Simulation summary

PET-MAD-S 1.6+D3(BJ) (machine-learned potential) predicts that N (space group #4) (at 2 GPa) has a cell volume per atom of 16.5 Å^3/atom. r²SCAN+rVV10 gives Sr3MnO (space group Pm-3m) a cell volume per atom of 28.3 Å^3/atom. GGA-PBEsol predicts that Al10MgO16 (space group #160) has a cell volume per atom of 9.4 Å^3/atom. GGA-PBEsol gives AuK2 (space group #191) a cell volume per atom of 32.0 Å^3/atom. GGA-PBEsol gives PbCdLi2O4 (space group #10) a cell volume per atom of 11.6 Å^3/atom. r²SCAN gives MoTaO5 (space group #51) a cell volume per atom of 12.3 Å^3/atom. OFR2 predicts that In6Zr (space group #225) has a cell volume per atom of 24.7 Å^3/atom. GGA-PBEsol predicts that BiFr3 (space group #194) has a cell volume per atom of 58.4 Å^3/atom. GGA-PBEsol gives Co7Fe2 (space group #189) a cell volume per atom of 10.5 Å^3/atom. vdW-DF3-opt1 gives CuPd6 (space group #148) a cell volume per atom of 14.4 Å^3/atom. r²SCAN+rVV10 predicts that GeAs4STe6 (space group #164) (+1% biaxial strain in the (0001) plane) has a cell volume per atom of 27.0 Å^3/atom. PET-OMat-S (machine-learned potential) gives Pt5Mo3 (space group #25) (+3.6% uniaxial strain along [100]) a cell volume per atom of 15.7 Å^3/atom.